First-principles data

crystal  space group  case  theory  remark  surface energy [J m⁻²]
α-Na₂UO₄  -  (100) surface, 11.4 Å film  r2SCAN+D3(BJ)  -  0.76
Co₄ZnAl₅  P4/mmm  (110) surface, 4.0 Å film  BEEF-vdW  doubtful: it includes the strain energy of another functional's geometry  1.92